- N dangling bond (back-bonded to two Si) near the SiO2/Si3N4 interface, 4.4 Å into the amorphous Si3N4 from interface 1: TASK (remark: one site in one model; shallow levels aren't counted) equilibrium charge state for EF = E_VBM of a-Si3N4 0.00 e, equilibrium charge state at EF = EC in a-Si3N4 -1 e